Q: What does r2SCAN meta-GGA give for a dilute Cu dopant in Heusler ScPd2Ga (remark: it replaces Pd)?
A: The enthalpy of solution at saturation is 0.18 eV and the misfit volume ΔV is -2.4 Å³ per solute atom.

Q: What does r2SCAN meta-GGA give for a neutral Nb vacancy in TiNbN2 (P4/mmm) (Nb-rich)?
A: The defect formation enthalpy ΔH_f is 0.51 eV.

Task: estimate the r2SCAN+rVV10 result for TlYBr4 (#12).
Answer: energy of exfoliation 11.1 meV/Å², exfoliation energy E_exf 64 meV per atom, single-layer ionisation potential 6.76 eV and χ (monolayer) 3.65 eV

Task: estimate the r2SCAN with HSE06 band edges result for titanium replacing tantalum (TiTa) in KNaNdTaO5 (#129) (growth conditions most conducive to defect formation).
Answer: formation energy (E_F = E_g/2) -0.33 eV

Q: What does r2SCAN with HSE06 band edges give for nitrogen replacing oxygen (NO) in KCa4(BO3)3 (#40) (8c lattice site at (0.03, 0.4, 0.29) in reduced coordinates)?
A: The ZPL energy for electron capture by the 0 charge state is 3.96 eV, the lattice relaxation energy for electron capture by the 0 charge state is 1.19 eV, the average phonon energy for electron capture in charge state 0 is 86 meV, the S (Huang–Rhys, lower bound) for e⁻ capture at q = 0 is 13.9, the classical electron capture barrier for charge state 0 is 1.60 eV and the emission maximum assuming radiative electron capture by a center of charge 0 is 2.77 eV.

Task: estimate the HSE06 hybrid DFT result for the fluorine–vacancy complex (F_i–V_Ca) in fluorite CaF2 (remark: v_Ca–F_i(-3) may not be converged).
Answer: (3-/2-) level relative to the valence band maximum 3.16 eV and (3-/2-) level's depth below the conduction band minimum 6.29 eV

Task: estimate the r2SCAN with HSE06 band edges result for Al on Zn's site in BiZn2VO6 (P-1) (site 2i at 0.28 0.91 0.59) (remark: further charges may be stable).
Answer: E_ZPL (hole capture, initial charge 0) 3.14 eV, reorganisation energy λ for hole capture by a centre of charge 0 0.80 eV, average phonon energy for hole capture in charge state 0 76 meV, Huang–Rhys factor S (lower bound, hole capture, q = 0) 10.6, classical nonradiative hole-trapping barrier (defect charge 0 before capture) 1.70 eV and peak emission energy E_em for hole capture at charge 0 (if radiative) 2.33 eV

Q: What does HSE06 hybrid DFT give for a (010) slab of CsZn2HP2O8 (#64) (outermost layer half a plane of CsH, subsurface O, from the bulk band edges)?
A: The valence band maximum below the vacuum level is 6.73 eV.

Task: estimate the r2SCAN meta-GGA result for C on O's site next to interstitial Ga in β-Ga2O3 (C2/m).
Answer: (+/3+) level relative to the valence band maximum 1.05 eV

Q: What does DD-RSH-CAM give for P vacancy in ZnSiAsP (Cc)?
A: The (0/+) level relative to the valence band maximum is 0.87 eV, the (0/+) level's depth below the conduction band minimum is 0.97 eV, the (-/0) level relative to the valence band maximum is 0.96 eV and the (-/0) level's depth below the conduction band minimum is 0.88 eV.

Q: What does r2SCAN with HSE06 band edges give for N on O's site in Bi4Ta2O11 (P-1) (site 2i at 0.09 0.61 0.12, in the growth that favours it most) (remark: further charges may be stable)?
A: The formation energy (E_F = E_g/2) is 2.33 eV.

Task: estimate the r2SCAN+rVV10 result for a disordered solid solution of HfSSe (#164).
Answer: mean nearest-neighbor Hf–S bond distance 2.54 Å and mean nearest-neighbor Hf–Se bond distance 2.67 Å

Task: estimate the HSE06 hybrid DFT result for the boron–aluminum complex (BSi–AlSi) in β-Si3N4.
Answer: binding energy for Fermi level in the middle of the gap (> 0 is attractive) -0.56 eV, binding energy for Fermi level at the conduction band minimum (> 0 is attractive) -0.56 eV and binding energy for neutral pair from neutral constituents (> 0 is attractive) 0.84 eV

Q: What does HSE06 hybrid DFT give for As on Se's site in rock-salt SrSe (Fm-3m)?
A: The (+/3+) level relative to the valence band maximum is 0.12 eV, the (+/3+) level's depth below the conduction band minimum is 2.95 eV, the (0/+) level relative to the valence band maximum is 0.43 eV, the (0/+) level's depth below the conduction band minimum is 2.64 eV, the (-/0) level relative to the valence band maximum is 1.29 eV and the (-/0) level's depth below the conduction band minimum is 1.78 eV.

Task: estimate the HSE06 hybrid DFT result for an aluminum vacancy (VAl) in AlSnSbO6 (#163) (remark: further charges may be stable).
Answer: (3-/2-) level relative to the valence band maximum 2.21 eV and (3-/2-) level's depth below the conduction band minimum 1.35 eV

Q: What does r2SCAN meta-GGA give for a dilute Ni solute in CaCo2Ge2 (I4/mmm) (remark: it replaces Co)?
A: The enthalpy of solution at saturation is 0.08 eV, the misfit volume ΔV is 1.2 Å³ per solute atom and the μ_solute is 0.1 μB.